Simulation summary

crystal  symmetry  case  method  remark  result
H–Si(111) (one Si–H bond per surface Si)  -  band of the antisymmetric deformation of CH3 bonded to Si (6 modes per cell) at the reacting site after the step Si-H* + SiMe3(NMe2) → Si-SiMe3* + HNMe2, 1.2 nm² supercell  r2SCAN+rVV10  the product may have lower forms  harmonic band position averaged over modes with intensities as weights 1438 cm^-1; harmonic frequency with H replaced by D 1038 cm^-1
beta-Si3N4  -  defect pair of the N vacancy and Mg at the Si position (V_N–Mg_Si), charge -1, Cs symmetry, local vibrational mode: the highest of 2, mostly of atoms other than the defect's Mg  HSE06 at r2SCAN's lattice  -  harmonic wavenumber 1203 cm^-1
α-Al2O3  R-3c  F on O's site next to interstitial H, charge -2, C1 symmetry, local vibrational mode: the highest of 3, an asymmetric Al-H-Al stretch  PBEsol at r2SCAN's lattice  rough, as the stretch pulls hard on its neighbours  harmonic mode frequency ω (80-site supercell, Brillouin zone sampled at one point) 2364 cm^-1
a-SiO2 terminated by OH at an areal density of 4.1 nm⁻²  -  band of the bend of OH bonded to Si (the lower in wavenumber of 2 such; one mode per cell) at the reacting site after the step O-H* + SiMe3(NMe2) → O-SiMe2(NMe2)* + CH4, 1.5 nm² supercell  GGA-PBEsol  such values missed their lab check in r2SCAN+rVV10; one small patch, and a learned potential made the glass; the product may have lower forms  harmonic wavenumber 1087 cm^-1
bixbyite In2O3  Ia-3  P at the In position (P_In), charge +2, C2 symmetry, local vibrational mode: the 2nd highest of 4  r²SCAN  its lab check passed, but had no case like this  harmonic wavenumber 895 cm^-1
gaseous OsI2⁻  -  quartet, anion of: osmium diiodide  ωB97X-D3(BJ)  -  vibrational wavenumber in the harmonic approximation (mode 1 out of 4, lowest first) 45 cm^-1; vibrational wavenumber in the harmonic approximation (mode 2 out of 4, lowest first) 46 cm^-1; vibrational wavenumber in the harmonic approximation (mode 3 out of 4, lowest first) 161 cm^-1; vibrational wavenumber in the harmonic approximation (mode 4 out of 4, lowest first) 219 cm^-1
gaseous MnOF⁺  -  quartet, cation of: fluorooxomanganese  ωB97X-D3(BJ)  -  vibrational wavenumber in the harmonic approximation (mode 1 out of 3, lowest first) 184 cm^-1; vibrational wavenumber in the harmonic approximation (mode 2 out of 3, lowest first) 602 cm^-1; vibrational wavenumber in the harmonic approximation (mode 3 out of 3, lowest first) 814 cm^-1
4H-SiC  -  defect pair of a F interstitial and Al at the Si position (F_i–Al_Si), 4H polytype, charge 0, Cs symmetry, local vibrational mode: the 4th highest of 4, mostly of atoms other than the defect's F and Al, in a phonon gap  r²SCAN  its lab check passed, but had no case like this  harmonic wavenumber 701 cm^-1; harmonic wavenumber for ¹²C → ¹³C isotopic substitution at a site 2.36 Å from the Al atom of the defect 682 cm^-1
beta-Ga2O3  C2/m  defect pair of N at the O position and C at the O position (N_O–C_O), charge +3, at a 3-fold site of O, C1 symmetry, local vibrational mode: the 2nd highest of 2, mainly a stretch of O-C  r²SCAN  its lab check passed, but had no case like this; the structure may be metastable in r2SCAN  harmonic wavenumber 1036 cm^-1; harmonic vibrational frequency with the defect's ¹⁴N replaced by ¹⁵N 1034 cm^-1; ω_harm (¹²C → ¹³C at the defect's C) 1009 cm^-1; harmonic LVM frequency with one ¹⁶O located 1.37 Å from the defect C replaced by ¹⁸O 1020 cm^-1
(-111)-oriented monoclinic HfO2 with a bare surface  -  band of the antisymmetric deformation of CH3 bonded to Si (6 modes per cell) at the reacting site after the step SiMe3(NMe2) → SiMe3* + NMe2*, 1.3 nm² supercell  r2SCAN+rVV10  such values missed their lab check in r2SCAN+rVV10; the product may have lower forms  harmonic band position averaged over modes with intensities as weights 1439 cm^-1; harmonic frequency with H replaced by D 1038 cm^-1
clean Si0.75Ge0.25(001)-2×1  -  band of the Si-H stretch of SiH bonded to Ge and two Si (one mode per cell) at the reacting site after the step Si2H6(g) → Si2H5* + H* (at the two atoms of one dimer (bare Si and bare Si)), 2.4 nm² supercell  rev-vdW-DF2  the product may have lower forms  harmonic wavenumber 2069 cm^-1
GaN  -  defect pair of a H interstitial and Be at the Ga position (H_i–Be_Ga), charge 0, C3v symmetry, local vibrational mode: the highest of 5, mainly a stretch of N-H  r²SCAN  -  harmonic wavenumber 3553 cm^-1; harmonic frequency with the defect's H replaced by D 2587 cm^-1; harmonic wavenumber after ¹⁴N → ¹⁵N isotope substitution at an N site 1.01 Å from the defect H atom 3546 cm^-1